the gas-phase dissociation GaEt2⁺ → GaEt + C2H5⁺ was studied in ωB97M-V//ωB97X-D3(BJ) (remark: not checked against measurements), where its dissociation energy at 0 K equals 3.43 eV.
the unimolecular decomposition P(O)H2⁻ → H⁻ + P(O)H in vacuum was studied in ωB97M-V//ωB97X-D3(BJ) (remark: not checked against measurements), where its dissociation energy at 0 K equals 3.10 eV.
the gas-phase dissociation ZnMe(NiPr2)⁻ → Zn(NiPr2) + CH3⁻ was studied in ωB97M-V//ωB97X-D3(BJ) (remark: not checked against measurements; the ion is at best metastable), where its dissociation energy at 0 K equals 2.82 eV.
the gas-phase dissociation TiCpBr2⁻ → TiBr2 + Cp⁻ was studied in ωB97M-V//ωB97X-D3(BJ) (remark: not checked against measurements), where its dissociation energy at 0 K equals 3.90 eV.
the gas-phase dissociation Hf(OMe)4(NCMe)⁻ → Hf(OMe)3(NCMe)⁻ + OCH3 (NCMe: acetonitrile) was studied in ωB97M-V//ωB97X-D3(BJ) (remark: not checked against measurements), where its dissociation energy at 0 K equals 3.98 eV.
the gas-phase dissociation Ge(OH)(OtBu)⁻ → Ge(OtBu) + OH⁻ was studied in ωB97M-V//ωB97X-D3(BJ) (remark: not checked against measurements), where its dissociation energy at 0 K equals 2.92 eV.
the gas-phase dissociation SiF3(OPh)⁺ → SiF2(OPh) + F⁺ was studied in ωB97M-V//ωB97X-D3(BJ) (remark: not checked against measurements), where its dissociation energy at 0 K equals 15.74 eV.
the gas-phase dissociation ZnEt(OiPr)⁺ → ZnEt + OiPr⁺ (rearranged) was studied in ωB97M-V//ωB97X-D3(BJ) (remark: not checked against measurements), where its dissociation energy at 0 K equals 0.58 eV.
Within ωB97M-V//ωB97X-D3(BJ), the gas-phase dissociation Si(NMe2)3(OH)⁺ → Si(NMe2)2(OH) + NMe2⁺ (remark: not checked against measurements; a ground state's spin is unsure; the ion is taken intact, though it has a lower isomer) is found to have a dissociation energy at 0 K of 5.85 eV.
Within ωB97M-V//ωB97X-D3(BJ), the gas-phase dissociation Cd(OH)2⁻ → Cd(OH) + OH⁻ (remark: not checked against measurements) is found to have a dissociation energy at 0 K of 2.48 eV.
the dissociation of isolated RhH⁻ to the Rh⁻ + H limit was studied in ωB97M-V//ωB97X-D3(BJ) (remark: not checked against measurements; an atom's spin-orbit lowering may be too small), where its dissociation energy at 0 K equals 2.76 eV.
Within ωB97M-V//ωB97X-D3(BJ), the gas-phase dissociation TiCp⁻ → Ti⁻ + Cp (remark: not checked against measurements; unsure, as CCSD(T) disagrees; a ground state's spin is unsure) is found to have a dissociation energy at 0 K of 3.86 eV.